crystal	symmetry	system	theory	remark	result
amorphous multicomponent oxide with In, Ga and Zn cations in a mole ratio of 4:1:1	-	O atom (bonded to 3 In; to 4 In without the defect; 2.93 Å from the defect) at an O vacancy holding one H (charge +1; as H on metal; the missing O was bonded to 2 In and 1 Ga; nearest metals In at 2.0 Å, In at 2.2 Å, Ga at 2.9 Å, In at 3.3 Å and In at 3.9 Å)	LAK on r²SCAN geometries	such values missed their lab check; a learned potential made the glass; includes a lasting rearrangement of the glass	¹⁷O quadrupolar coupling constant C_Q 3.65 MHz
B2 NiAl	Pm-3m	Mo substitutional on Ni	r2SCAN	not checked against measurements	defect relaxation volume 8.1 Å^3; dE_f/dε for biaxial strain in the (001) plane, tension positive -64 meV/%; formation energy change per unit tensile strain under [100] uniaxial stress -20 meV/%
Cu	Fm-3m	Ar diffusing interstitially, at rest Ar takes a site of Cu and pushes that atom out	PBEsol + harmonic transition-state theory on rescaled r²SCAN geometries and vibrations	not checked against measurements; the small cell strains the interstitial, raising its energy; the small cell strains the saddle, raising its energy; most of the impurity would be trapped at vacancies, so a measured diffusivity would be lower; reaching this path from the most stable site may cost more	base-10 logarithm of the diffusivity D (m²/s) at 100 °C -12.0; base-10 logarithm of the diffusivity D (m²/s) at 400 °C -10.2; base-10 logarithm of the diffusivity D (m²/s) at 800 °C -9.2; activation energy for diffusion from the Arrhenius slope at 400 °C 0.32 eV; log10 of the diffusion pre-exponential factor D0 (m²/s) at 400 °C -7.8
Si-terminated PtSi(011) surface with adsorbed I atoms (lattice axes b < a < c)	-	1.58 nm² cell	r²SCAN+rVV10//rev-vdW-DF2	not checked against measurements; lies above a mixture of thinner and denser layers in rev-vdW-DF2	mean formation energy per adsorbate at 8.9 per nm², against I2(g) -1.01 eV
V_O + 2 H near the amorphous SiO2/amorphous InGaZnO4 interface, model 2	-	1.8 Å into the amorphous SiO2 from interface 2	r2SCAN	one site in one model; the passivant doesn't stay bonded at the defect; binding against interstitial H probably comes from the glass's unlike sites, not an attraction; its depth differs with its charge; not checked against measurements	binding energy (positive if bound) relative to 2 separate atoms of interstitial H 5.0 Å into the amorphous SiO2, Fermi level at mid-gap of amorphous InGaZnO4 0.46 eV
reaction [Fe(CH3N5)(OH)(H2O)4]²⁺ + CH2N5⁻ ⇌ [Fe(CH3N5)2(OH)2(H2O)2]⁺ + H2O in aqueous solution	-	ligand, in any protonation state: 5-aminotetrazolate	PBE0-D3(BJ)/SMD//B3LYP-D4 with no outer waters	the same calculation in ωB97M-V/SMD missed its lab check; the method's mean absolute error on like measurements is 8.8 log units	lg K for complex formation at 25 °C 10.2
diamond cubic Si	Fd-3m	Al substitutional, charge -1, no free-carrier scattering, 1e20 defects/cm³	r²SCAN + T-matrix and Boltzmann transport	this method missed its lab check on dopants that give free carriers	κph at 300 K for a 20 nm phonon-boundary scattering length 16.3 W m⁻¹ K⁻¹; κph at 300 K for a 100 nm phonon-boundary scattering length 37.8 W m⁻¹ K⁻¹; κph at 300 K for a 1000 nm phonon-boundary scattering length 73.6 W m⁻¹ K⁻¹
bulk Si (Fd-3m) containing Al_Si defects at a site fraction of 1.85% (9.2×10²⁰ cm⁻³)	-	periodic array of neutral dopants, at the undoped r2SCAN lattice, no spin-orbit coupling	LAK on r²SCAN geometries	not checked against measurements	doping-induced valence band edge shift (aligned at the host cores) 0.178 eV; spectral weight retained by the valence band edge 87 %; atom-projected weight of Al at the valence band edge EV 5.3 %; change in CBM energy due to doping, with the host atom cores as reference 0.066 eV; Bloch character retained by the conduction band edge 99 %; projection of the CBM state onto Al 1.2 %
aqueous cleavage of the B-O bond of B(OH)2-OSi(OH)3 (a cluster model of borosilicate glass) by HO2⁻ (keeping its O-O bond)	-	3 further explicit waters, etchant at 1 mol/L, associative path	r²SCAN-D4/SMD//B3LYP-D4	this method missed its lab check; the change with temperature is unreliable	log10(k_Eyring/s⁻¹) per bond at 80 °C with 1 mol/L etchant 6.0
interstitial O in non-crystalline In-Ga oxide of metal ratio In:Ga = 1:1	-	charge 0, as a peroxide ion, with O bonded to Ga at 1.97 Å, In at 2.23 Å, In at 2.53 Å, and O bonded to Ga at 1.85 Å, In at 2.34 Å	r2SCAN	a learned potential made the glass	bond length d(O-O) 1.484 Å; maximum harmonic wavenumber ν̃_max of the defect atoms, host held fixed 884 cm-1; mean QTAIM charge of those O atoms -0.72 e
H interstitial near the Al2O3/GaN(0001) interface	-	3.5 Å into the GaN from interface 2, the N face, (000-1), of GaN against Al2O3, bonded to 1 N at charge +1, bonded to 3 Ga at charge -1	HSE06	one site in one model; one charge is only metastable; the H stays a proton, with its electrons on the stack's own atoms; its depth differs with its charge; this method missed its lab check; includes rebonding	defect transition level above the valence band of GaN for charge 0 → +1, without lattice relaxation after the transition 2.39 eV; structural relaxation energy after vertical charging, q = 0 to q = +1 1.79 eV; 1D configuration coordinate offset ΔQ, charge states +1/0 7.3 amu^½ Å
interstitial O in amorphous In-Ga-Zn oxide (In:Ga:Zn = 3:2:1)	-	at a site where it rests at charge 0 as a peroxide ion, with O bonded to In at 2.12 Å, In at 2.18 Å, and O bonded to In at 2.19 Å, In at 2.25 Å	DD-PBE0	a learned potential made the glass; not checked against measurements, and a related check on crystals missed; a single hole may be bound too weakly; one site in one model; includes a lasting rearrangement of the glass	(0/-1) acceptor level below the conduction band 0.59 eV; (-1/-2) double acceptor level below the conduction band 1.34 eV; acceptor ionization energy (0/-1) 2.66 eV; (-1/-2) double acceptor level above the valence band 1.90 eV
H_O in a-InZnO (In:Zn = 1:2)	-	charge +1, with H bonded to Zn at 1.69 Å, In at 2.05 Å, and 2.74 Å from the nearest O	r2SCAN	a learned potential made the glass; this method's wavenumbers just missed their lab check	largest harmonic wavenumber of the hydrogen vibrations 1385 cm-1; Bader atomic charge of H -0.48 e
surface reaction SiBr4(a) → SiBr3(a) + Br(a) on the Si termination of hexagonal MoSi2(10-11)	-	-	RPBE//rev-vdW-DF2	the surface itself rearranges	apparent activation energy relative to the gas-phase reactant 1.11 eV
CaAu2	Imma	r2SCAN structure, axes a < b < c	r²SCAN + spin-orbit coupling + Boltzmann transport with a constant mean free path	not checked against measurements	transverse Lorentz-force magnetoresistance Δρ/ρ (mean over three axes, B × MFP = 100 T nm) 2.3 %; transverse Lorentz-force magnetoresistance Δρ/ρ (mean over three axes, B × MFP = 1000 T nm) 47 %; longitudinal orbital magnetoresistance Δρ/ρ at Bℓ = 100 T nm, averaged over three axes 1.2 %; longitudinal orbital magnetoresistance Δρ/ρ at Bℓ = 1000 T nm, averaged over three axes 21 %
amorphous multicomponent oxide with In, Ga and Zn cations in a mole ratio of 10:1:1	-	O atom (bonded to 4 In; 3.33 Å from the defect) at an O vacancy (charge +2; the missing O was bonded to 3 In; nearest metals In at 2.1 Å, In at 2.3 Å, In at 2.5 Å, In at 2.9 Å and In at 3.4 Å)	HSE06 on r²SCAN geometries	such values missed their lab check; a learned potential made the glass	¹⁷O quadrupolar coupling constant C_Q 3.34 MHz